DFT results

VSi2 [Ccce, orthorhombic] / r²SCAN / phonon-limited resistivity at 300 K along the most conductive direction (r2SCAN): 39.04 μΩ cm / resistivity anisotropy ρ_max/ρ_min (r2SCAN): 3.09 / phonon-limited resistivity at 77 K from the Ziman formula (r2SCAN): 3.94 μΩ cm / r2SCAN relative temperature coefficient of the electron-phonon resistivity, d(ln ρ)/dT, at 300 K: 0.434 % per K / r2SCAN Drude scattering time τ at 300 K: 13.2 fs / r2SCAN plasma frequency: 2.37 eV [observed: VSi2 (P6222): plasma energy = 2.75 eV (optical)]
Tc9Ni [Amm2] / r²SCAN / phonon-limited resistivity at 300 K along the most conductive direction (r2SCAN): 43.73 μΩ cm / resistivity anisotropy ρ_max/ρ_min (r2SCAN): 1.55 / phonon-limited resistivity at 77 K from the Ziman formula (r2SCAN): 7.78 μΩ cm / r2SCAN relative temperature coefficient of the electron-phonon resistivity, d(ln ρ)/dT, at 300 K: 0.364 % per K / r2SCAN Drude scattering time τ at 300 K: 4.2 fs / r2SCAN plasma frequency: 4.65 eV
Pt3In2Sb [Cmcm, orthorhombic] / r²SCAN / phonon-limited resistivity at 300 K along the most conductive direction (r2SCAN): 11.33 μΩ cm / resistivity anisotropy ρ_max/ρ_min (r2SCAN): 1.62 / phonon-limited resistivity at 77 K from the Ziman formula (r2SCAN): 2.70 μΩ cm / r2SCAN relative temperature coefficient of the electron-phonon resistivity, d(ln ρ)/dT, at 300 K: 0.346 % per K / r2SCAN Drude scattering time τ at 300 K: 11.8 fs / r2SCAN plasma frequency: 5.58 eV
HfZn [Pm-3m, cubic] / r²SCAN / phonon-limited resistivity at 300 K along the most conductive direction (r2SCAN): 20.32 μΩ cm / resistivity anisotropy ρ_max/ρ_min (r2SCAN): 1.00 / phonon-limited resistivity at 77 K from the Ziman formula (r2SCAN): 3.94 μΩ cm / r2SCAN relative temperature coefficient of the electron-phonon resistivity, d(ln ρ)/dT, at 300 K: 0.349 % per K / r2SCAN Drude scattering time τ at 300 K: 30.5 fs / r2SCAN plasma frequency: 2.81 eV
Ti5CdB8 [P-6m2, hexagonal] / r²SCAN / phonon-limited resistivity at 300 K along the most conductive direction (r2SCAN): 9.55 μΩ cm / resistivity anisotropy ρ_max/ρ_min (r2SCAN): 5.70 / phonon-limited resistivity at 77 K from the Ziman formula (r2SCAN): 1.36 μΩ cm / r2SCAN relative temperature coefficient of the electron-phonon resistivity, d(ln ρ)/dT, at 300 K: 0.426 % per K / r2SCAN Drude scattering time τ at 300 K: 33.9 fs / r2SCAN plasma frequency: 3.31 eV
ReOs3B4 [P-6m2, hexagonal] / r²SCAN / phonon-limited resistivity at 300 K along the most conductive direction (r2SCAN): 7.66 μΩ cm / resistivity anisotropy ρ_max/ρ_min (r2SCAN): 2.20 / phonon-limited electrical resistivity at 77 K from the Ziman formula: 0.93 μΩ cm / r2SCAN relative temperature coefficient of the electron-phonon resistivity, d(ln ρ)/dT, at 300 K: 0.434 % per K / r2SCAN Drude scattering time τ at 300 K: 15.0 fs / r2SCAN plasma frequency: 5.90 eV
ThFeCoSi2 [I-4m2, tetragonal] / r²SCAN / phonon-limited resistivity at 300 K along the most conductive direction (r2SCAN): 8.44 μΩ cm / resistivity anisotropy ρ_max/ρ_min (r2SCAN): 2.81 / phonon-limited resistivity at 77 K from the Ziman formula (r2SCAN): 1.95 μΩ cm / r2SCAN relative temperature coefficient of the electron-phonon resistivity, d(ln ρ)/dT, at 300 K: 0.388 % per K / r2SCAN Drude scattering time τ at 300 K: 24.0 fs / r2SCAN plasma frequency: 3.72 eV
V3Be7Si2 [R3m, rhombohedral] / r²SCAN / phonon-limited resistivity at 300 K along the most conductive direction (r2SCAN): 28.91 μΩ cm / resistivity anisotropy ρ_max/ρ_min (r2SCAN): 1.71 / phonon-limited resistivity at 77 K from the Ziman formula (r2SCAN): 2.09 μΩ cm / temperature coefficient of the phonon-limited resistivity at 300 K: 0.452 % per K / r2SCAN Drude scattering time τ at 300 K: 15.6 fs / r2SCAN plasma frequency: 3.06 eV
Sc8N7 [Fm-3m, cubic] / r²SCAN / phonon-limited resistivity at 300 K along the most conductive direction (r2SCAN): 20.93 μΩ cm / resistivity anisotropy ρ_max/ρ_min (r2SCAN): 1.00 / phonon-limited electrical resistivity at 77 K from the Ziman formula: 0.58 μΩ cm / r2SCAN relative temperature coefficient of the electron-phonon resistivity, d(ln ρ)/dT, at 300 K: 0.525 % per K / r2SCAN Drude scattering time τ at 300 K: 28.5 fs / r2SCAN plasma frequency: 2.87 eV
K2Na5F [P-3m1, trigonal] / r²SCAN / phonon-limited resistivity at 300 K along the most conductive direction (r2SCAN): 4.53 μΩ cm / resistivity anisotropy ρ_max/ρ_min (r2SCAN): 32.15 / phonon-limited resistivity at 77 K from the Ziman formula (r2SCAN): 1.35 μΩ cm / r2SCAN relative temperature coefficient of the electron-phonon resistivity, d(ln ρ)/dT, at 300 K: 0.346 % per K / r2SCAN Drude scattering time τ at 300 K: 37.0 fs / r2SCAN plasma frequency: 4.45 eV
Hf3BeB5 [P-62m, hexagonal] / r²SCAN / phonon-limited resistivity at 300 K along the most conductive direction (r2SCAN): 7.58 μΩ cm / resistivity anisotropy ρ_max/ρ_min (r2SCAN): 1.42 / phonon-limited resistivity at 77 K from the Ziman formula (r2SCAN): 0.76 μΩ cm / r2SCAN relative temperature coefficient of the electron-phonon resistivity, d(ln ρ)/dT, at 300 K: 0.483 % per K / r2SCAN Drude scattering time τ at 300 K: 22.5 fs / r2SCAN plasma frequency: 5.09 eV
Li2PdAs [F-43m, cubic] / r²SCAN / phonon-limited resistivity at 300 K along the most conductive direction (r2SCAN): 27.11 μΩ cm / resistivity anisotropy ρ_max/ρ_min (r2SCAN): 1.00 / phonon-limited resistivity at 77 K from the Ziman formula (r2SCAN): 5.37 μΩ cm / r2SCAN relative temperature coefficient of the electron-phonon resistivity, d(ln ρ)/dT, at 300 K: 0.353 % per K / r2SCAN Drude scattering time τ at 300 K: 5.3 fs / r2SCAN plasma frequency: 5.85 eV
HfTiB4 [Immm] / r²SCAN / phonon-limited resistivity at 300 K along the most conductive direction (r2SCAN): 5.66 μΩ cm / resistivity anisotropy ρ_max/ρ_min (r2SCAN): 1.22 / phonon-limited resistivity at 77 K from the Ziman formula (r2SCAN): 0.29 μΩ cm / r2SCAN relative temperature coefficient of the electron-phonon resistivity, d(ln ρ)/dT, at 300 K: 0.513 % per K / r2SCAN Drude scattering time τ at 300 K: 47.3 fs / r2SCAN plasma frequency: 4.14 eV
ZrRhIn [P-62m, hexagonal] / r²SCAN / phonon-limited resistivity at 300 K along the most conductive direction (r2SCAN): 83.81 μΩ cm / resistivity anisotropy ρ_max/ρ_min (r2SCAN): 2.72 / phonon-limited resistivity at 77 K from the Ziman formula (r2SCAN): 30.16 μΩ cm / r2SCAN relative temperature coefficient of the electron-phonon resistivity, d(ln ρ)/dT, at 300 K: 0.346 % per K / r2SCAN Drude scattering time τ at 300 K: 5.2 fs / r2SCAN plasma frequency: 2.56 eV
TiVOs6B16 [P-6m2, hexagonal] / r²SCAN / phonon-limited resistivity at 300 K along the most conductive direction (r2SCAN): 5.66 μΩ cm / resistivity anisotropy ρ_max/ρ_min (r2SCAN): 7.86 / phonon-limited resistivity at 77 K from the Ziman formula (r2SCAN): 1.13 μΩ cm / temperature coefficient of the phonon-limited resistivity at 300 K: 0.467 % per K / r2SCAN Drude scattering time τ at 300 K: 20.6 fs / r2SCAN plasma frequency: 4.19 eV
ScMg4Hf3Ir8 [Pm-3m, cubic] / r²SCAN / phonon-limited resistivity at 300 K along the most conductive direction (r2SCAN): 5.46 μΩ cm / resistivity anisotropy ρ_max/ρ_min (r2SCAN): 1.00 / phonon-limited resistivity at 77 K from the Ziman formula (r2SCAN): 0.90 μΩ cm / r2SCAN relative temperature coefficient of the electron-phonon resistivity, d(ln ρ)/dT, at 300 K: 0.363 % per K / electron mean free time in the Drude model at 300 K: 39.6 fs / r2SCAN plasma frequency: 4.76 eV